First-principles data

## ZnCoBr$_{4}$, two-dimensional structure
GGA-PBEsol results
remark: doubtful: the cell and its end members may not have kept one structure
energy of mixing from CoBr2 and ZnBr2 as such sheets: 9.823 meV/atom

## BiInSe$_{3}$ (P2$_{1}$/m, #11)
PBE+D3(BJ) results
lattice constant a: 7.057 Å
lattice constant b: 4.045 Å
lattice constant c: 9.608 Å
density: 6.995 g/cm³
mean distance to the nearest neighbour: 2.775 Å
β of the conventional cell: 103.9 °

## Mg$_{4}$P$_{2}$Se (P4/mmm, #123), neutral antisite phosphorus on the selenium sublattice, pure-element reservoirs, 28-atom supercell
PBE+D3(BJ) results
remark: doubtful: it includes the strain energy of another functional's geometry
defect formation energy: 1.70 eV

## Ge3C (P63mc), (10-10) surface, 9.3 Å film
DFT-LDA results
calculated band gap: 0.00 eV

## Al$_{5}$InAs$_{5}$P (Cm, #8)
GGA-PBE results
remark: doubtful: it includes the strain energy of another functional's geometry
energy of mixing from Al5InP6 and Al5InAs6 in the Cm structure: 0.521 meV/atom

## Si$_{3}$Ge$_{2}$Sn (P3m1, #156), aluminum incorporated on the silicon sublattice (next to 3 Si and 1 Sn), 1 out of 12
GGA-PBE results
density of states within about 0.4 eV of the Fermi level: 0.106 states/eV per atom

## tantalum hemicarbide (Ta$_{2}$C), (10$\bar{1}$0) surface slab, ~11 Å thick, outermost Ta replaced by W
GGA-PBEsol results
density of states within about 0.2 eV of the Fermi level: 0.573 states/eV per atom

## Ga3NAs2 (P3m1), Si substituting for As (site 1 of 2), 1 in 8
DFT-LDA results
substitution energy: 1.04 eV

## Cs$_{2}$AgAlCl$_{6}$ (Fm$\bar{3}$m, #225), neutral cesium vacancy, simulation box of 40 atoms
GGA-PBEsol results
mean outward shift of the defect site's first shell of neighbours: 0.045 Å
largest shift of a host atom: 0.077 Å

## ZrVC$_{2}$ (11$\bar{2}$0) (R$\bar{3}$m, #166), 9.3 Å thick layer
GGA-PBEsol results
density of states within about 0.2 eV of the Fermi level: 0.473 states/eV per atom

## CdSe, (10-10) film, about 15 Å thick, with S for the outermost Se
GGA-PBEsol results
mean distance to the nearest neighbour: 2.561 Å
height between the outermost atoms: 12.49 Å
distance from a replaced site to the nearest atom of the rest of the film: 2.415 Å

## MgLu, (11-20) film, about 10 Å thick, with Y for the outermost Lu
GGA-PBEsol results
mean distance to the nearest neighbour: 3.212 Å
height between the outermost atoms: 8.484 Å
distance from a replaced site to the nearest atom of the rest of the film: 3.298 Å

## CeFeNiSi (Cmcm, #63)
GGA-PBE results
volume: 16.3 Å³/atom

## Ge2STe (Cm), (010) surface, 4.0 Å film
rSCAN results
remark: doubtful: it includes the strain energy of another functional's geometry
surface energy: 0.19 J/m2

## LiBaGaP$_{2}$ (I$\bar{4}$m2, #119)
MACE-MPA-0 (machine-learned potential) results
lowest optical phonon at the zone centre (negative if imaginary): 51.11 cm⁻¹

## Hf2TiS6 (C2/m)
rev-vdW-DF2 results
hole mass (harmonic mean over directions): 0.570 m_e